DFT results

Calculations on C11b MoSi2 with P substituted on Mo sites at the (114)[1-10] symmetric tilt grain boundary (substitutional at the most compressed Mo site, one solute per 0.81 nm²) with r²SCAN (remark: not checked against measurements) yield a ΔE_seg from a substitutional site in bulk MoSi2 (negative = attractive) of -0.90 eV. With r²SCAN-D4//ωB97X-D3(BJ), we obtain for the gas-phase ion-pair formation e⁻ + 1,3-C4F6 → CF2CFCCF2⁺ + F⁻ + e⁻ (parent molecule: hexafluoro-1,3-butadiene) (remark: not checked against measurements) a reaction threshold energy from thermochemistry at 0 K of 9.46 eV. Calculations on Al21Pt8 (space group I41/a) with r²SCAN+rVV10//rev-vdW-DF2 (remark: not checked against measurements) yield a ΔfG at T = 200 °C within the harmonic approximation of -0.775 eV/atom, a ΔfG at T = 300 °C within the harmonic approximation of -0.772 eV/atom and a ΔfG at T = 400 °C within the harmonic approximation of -0.768 eV/atom. Calculations on a 3-atom Ta cluster on monolayer WSe2 (lowest form found, unreacted with the surface) with PBEsol (remark: the same calculation in r2SCAN+rVV10 missed its lab check) yield an energy per atom relative to the bulk metal of 3.89 eV and a cohesive energy per atom of the adsorbed cluster, including its bonding to the surface, vs. free atoms (positive = bound) of 5.04 eV. Calculations on Cl on O's site in amorphous In-Ga-Zn oxide (In:Ga:Zn = 4:2:3) (at an O site originally bonded to In at 2.10 Å, In at 2.11 Å, In at 2.18 Å) with HSE06 (remark: a learned potential made the glass; not checked against measurements; one site in one model; may include the glass's own relaxation; includes a lasting rearrangement of the glass) yield an Ec − ε(-1/+1) of -1.33 eV. Calculations on the perovskite compound BaSnO3 (P4/mmm phase, (001) film, biaxial strain of -1%) with r²SCAN+rVV10 (remark: not checked against measurements; functionals give different space groups) yield an effective CN of Sn atoms of 6, a maximum atomic displacement of Sn relative to its ideal position of 0.00 Å and a maximum atomic displacement of O relative to its ideal position of 0.00 Å. Calculations on Cr-alloyed W(110), with a top-layer Cr fraction of 0.25 with RPBE (remark: the slab's magnetism may be an artefact; the added element's arrangement is assumed) yield a work function φ of 4.58 eV. With transition-state theory on HSE06-D3(BJ)//r²SCAN+rVV10, we obtain for the reaction O-H* + MoO2Cl2 → O-MoOCl2(OH)* at a full inhibitor layer of acetic acid (bound by AcOH + OH* → C2H3O2* + H2O; 3.9 per nm²), less one molecule per cell, on amorphous Ta2O5 with 4.7 OH per nm² (1.27 nm² cell, gas at 10 Pa) (remark: not checked against measurements; from a constrained structure, not a true saddle; one patch of a glass that a learned potential made; the slab has a lower form; with estimated vibrations) a log10 of the first-order rate constant for reaction of the adsorbed species, in s⁻¹, at 400 °C of 1.4. Calculations on the gas-phase reaction Be(NEtMe)2 → BeH(NEtMe) + MeN=CHMe with r²SCAN-D4//PBE0-D3(BJ) (remark: not checked against measurements; the saddle lies below the separated products) yield an enthalpy of activation, ΔH‡, at T = 298 K for one step of 143.8 kJ mol⁻¹. Calculations on the reaction cyclo[C(CCH)CHCHCHCH]* → cyclo[C(C)CHCHCHCH]* + CH* on Mo(110) with rev-vdW-DF2 yield a TS bond distance of the cleaving C–C bond of 2.07 Å, a rigid-slab imaginary frequency at the first-order saddle point, given as a positive number of 405 cm-1, a net Bader charge of the adsorbate at the transition state of -2.21 e and a zero-point vibrational energy correction to the forward reaction barrier of -0.08 eV. With LC-ωPBE-D3(BJ)/SMD//B3LYP-D4, we obtain for the formation of CH3COOH and Si(OH)(SiH3)2(OSiH3) from CH3C(O)OOH and Si(OH)(SiH3)3 in aqueous solution (1 molar in pure water, molecules treated as undissociated, explicit solvent omitted) (remark: checked against only a few measurements) a Gibbs free energy of reaction at 25 °C of -510.2 kJ mol⁻¹. With PBEsol on HSE06 geometries, we obtain for the Ta(Hf) defect in monoclinic HfO2 (space group P21/c) (charge 0, spin 1/2, about C1 symmetry, nucleus: Ta with 7 O at 2.01 to 2.22 Å, part of the defect and with the most spin) (remark: transition-metal guests' couplings missed their lab check; much of the isotropic part may be the PAW potential's error; the PAW potential made test molecules' isotropic parts too large; the orbital term is left out, and may be large; the isotropic part lacks core polarization) an isotropic part a_iso of the ¹⁸¹Ta hyperfine tensor of -267 MHz. Calculations on an O atom (bonded to 4 In; 3.77 Å from the defect) at an O vacancy holding one H (charge -1; as H on metal; the missing O was bonded to 2 In and 1 Zn; nearest metals Zn at 1.8 Å, In at 2.1 Å, In at 2.3 Å, In at 3.3 Å and In at 3.4 Å) in a-InGaZnO (In:Ga:Zn = 2:1:3) with r²SCAN (remark: not checked against measurements; a learned potential made the glass; metals trap two of the electrons, and in HSE06 such forms are almost never as stable as charge +1; includes a lasting rearrangement of the glass; without the cell's charged background, about 0.2 eV higher per unit of positive charge; with the core hole its sign may differ) yield an initial-state O 1s core-level shift (CLS) from the mean O binding energy in the defect-free film of 0.04 eV and an initial-state ΔBE(O 1s) vs. the same atom without the defect of -0.03 eV. Calculations on the reaction N-H* + AlEt3 → N-AlEt2* + C2H6 (AlEt3 = triethylaluminium) on amorphous Si3N4 with 4.3 NH2 and 4.3 NH per nm² (1.16 nm² cell) with ωB97M-V//r²SCAN+rVV10 (remark: not checked against measurements; its edge-sharing tetrahedra may be unusually reactive; one patch of a glass that a learned potential made; the slab has a lower form) yield a ΔEr for forming the adsorbed products from the non-interacting reactants of -1.99 eV, a reaction energy to the fully separated products, referenced to the separated reactants of -1.72 eV, an E(separated products) − E(separated reactants), with the surface annealed of -2.41 eV and an E_des of the gaseous product of 0.27 eV. With r²SCAN with semicore states, we obtain for an O atom (bonded to 2 In and 1 Ga at 1.82 to 2.11 Å) in amorphous In-Ga-Zn oxide (In:Ga:Zn = 2:2:1) (defect-free, quenched sample 4) (remark: such values missed their lab check; a learned potential made the glass) a NQCC C_Q for ¹⁷O of 4.44 MHz. With HSE06-D3(BJ)//r²SCAN+rVV10, we obtain for the reaction Hf* + TMEDA(g) → Hf(TMEDA)* (TMEDA = tetramethylethylenediamine) at a top Hf atom (originally bonded to 6 F) on amorphous-phase HfF4 (simulation cell with a 1.39 nm² cross-section parallel to the surface) (remark: not checked against measurements; one site of one small amorphous model) a reaction energy of the ligand's uptake of -2.13 eV. With HSE06 (relaxed in HSE06), we obtain for F-doped amorphous In-Zn-O (one F_O, In:Zn = 1:3) (in place of an O atom that was bonded to four Zn atoms at 1.92, 1.96, 1.99 and 2.02 Å) (remark: a learned potential made the glass; not checked against measurements; one site in one model; includes a lasting rearrangement of the glass) an Ec − ε(-1/+1) of -1.33 eV. Calculations on the SiH2OH_ads → SiHOH_ads + H_ads step on the Ru/Si-terminated surface of CsCl-type RuSi(110) with RPBE//rev-vdW-DF2 yield an activation energy from the adsorbed reactant of 0.56 eV. Calculations on As on Ga's site with added H near the interface of Al2O3 on As-terminated In0.5Ga0.5As(001) (8.3 Å into the In0.5Ga0.5As from its upper (001) interface with Al2O3, arsenic-terminated (interface 1)) with TASK (remark: one site in one model; a metastable level in HSE06; the same calculation in HSE06 missed its lab check) yield an E(0/-1) − EV, with EV of In0.5Ga0.5As of 0.66 eV. With r²SCAN, we obtain for a free-standing 0.45 nm diameter [0001] nanowire of Pd2Si (space group P-62m) (4 atoms per repeat, as Pd2Si2) a broken-bond fraction of the ideal bulk-truncated structure (bulk bonds ≤ 3.06 Å) of 61 % and a fraction of atoms with CN < CN_bulk in the ideal bulk-truncated structure of 100 %. Calculations on dicobalt hexacarbonyl tert-butylacetylene adsorbed on bare Rh(111) (adsorbed as the whole molecule, 1.01 per square nanometre) with rev-vdW-DF2 (remark: the same calculation in r2SCAN+rVV10 missed its lab check; at best metastable, as a reacted form is lower in r2SCAN+rVV10) yield an adsorption energy (negative if bound) of -4.26 eV. Calculations on O-doped wurtzite Al0.75Sc0.25N with O on 6.25% of anion sites and charge-compensating vacancies on 2.08% of cation sites ((0001) film, -2% biaxial strain, one Al35Sc12N45O3 SQS) with LDA (remark: the same calculation in HSE06 missed its lab check) yield a computed energy gap (counting any defect levels) of 3.33 eV. Calculations on a nearest-neighbor N(C)–F(i) pair in 4H-SiC (space group P63mc) (4H polytype, charge +1, spin 1/2, on the quasi-cubic site of C, about Cs symmetry, nucleus: Si with 4 C at 1.87 to 1.88 Å, 3.94 Å from the atom with the most spin, mean of 2 alike) with PBEsol on HSE06 geometries (remark: this charge is never the stable one) yield an atomic spin population (Voronoi partitioning) of 0.008 electrons. Calculations on a surface O atom (bonded to H and 2 Zn; accepting an H bond from O, donating an H bond to O; 0.3 Å above the adsorbate-free surface's top heavy atom) beside reacted acetic acid (split into C2H3O2 (on Zn) and H (on O)) on (0001) face of wurtzite-structure ZnO after hydroxylation, carrying 5.6 OH bridges per nm² (adsorbate coverage of 0.92 per nm²) with HSE06 ΔSCF on r²SCAN+rVV10 geometries (remark: the slab has an unscreened polarization field; the slab's own field lowers the top's lines by roughly 0.2 eV against the substrate's; other products may be lower) yield an O 1s BE (vs. E_vac of the adsorbate-free surface, one-point calibration to experiment) of 534.17 eV and an O 1s relative binding energy (substrate line set to zero) of 1.05 eV. With r²SCAN, we obtain for N on O's site next to a vacancy of O in MgO (space group Fm-3m) (charge -1, atom: Mg with 1 N at 2.05 Å and 4 O at 2.11 to 2.16 Å, 2.1 Å from the defect) (remark: leaves out electrons in basins with no nucleus) a ground-state Bader charge of Mg of 1.62 e and a change in Mg Bader charge relative to the perfect crystal of -0.05 e. Calculations on the etch step (*O)2SiF(OH) + HCl(g) → (*O)2SiClF + H2O(g) (HCl replacing OH) on amorphous SiO2 with an OH coverage of 4.1 nm⁻² (bonded neighbors of one Si in the initial state: F (1.59 Å), O (1.59 Å), O (1.61 Å), O (1.63 Å), lateral cell area 1.45 nm²) with r²SCAN+rVV10 (remark: this method missed its lab check on barriers; one patch of a glass that a learned potential made; one site of one small amorphous model; the reference surface relaxed to a lower form; the surface is metastable, as it has a lower form) yield an activation energy Ea, referenced to the adsorbed state of 0.75 eV, a relative energy of the transition state, with the separated reactants as zero of 0.41 eV, a reverse barrier from the adsorbed products of 0.65 eV and a maximum energy climb along the path through desorption, from any state to a later one of 0.75 eV. Calculations on hcp Re (space group P63/mmc) (r2SCAN structure) with HSE06 (remark: the lattice has imaginary phonons at 295 K in one or more functionals) yield a Sharvin conductance per unit area through the (0001) plane of 1.48 ×10¹⁵ S/m², a Sharvin conductance per unit area through the (10-10) plane of 1.04 ×10¹⁵ S/m², a Sharvin conductance per unit area through the (11-20) plane of 1.04 ×10¹⁵ S/m² and a Sharvin conductance per unit area through the (10-11) plane of 1.15 ×10¹⁵ S/m². Calculations on 1/2[1-11](110) slip in WSi2 (space group I4/mmm) (cut at d = 2.26 Å, in-plane biaxial strain ε∥ = +2% (tension positive)) with RPBE on r²SCAN geometries (remark: not checked against measurements) yield a γus (normal and lateral relaxation) of 1797 mJ/m². Calculations on a nearest-neighbor V(Ge)–F(i) pair in Ge (total magnetization (μB): 2 for q = -1, 1 for q = -2) with r²SCAN (remark: the spin is unsure; a lower electronic state was found; such values missed their lab check) yield a free-to-bound emission linewidth at 0 K (hole capture in charge state -2) of 0.05 eV. Calculations on Sc3OsC4 (space group Immm) (r2SCAN structure, axes a < b < c) with PBEsol yield an average Fermi velocity of 4.22 ×10⁵ m/s. Calculations on the gas-phase dissociation SnMe3(iPr)⁺ → SnMe2(iPr)⁺ + CH3 with ωB97M-V//ωB97X-D3(BJ) (remark: not checked against measurements) yield a ΔE_diss(0 K) of 1.40 eV. With dielectric-dependent range-separated hybrid r²SCAN, we obtain for Re on Hf's site beside a vacancy of S in free-standing monolayer 1T-HfS2 (remark: a further charge may be stable) a stable defect charge q (EF = midgap) of 1 e, a maximum stable defect charge q_max of 2 e and a stable charge state, min. of -1 e.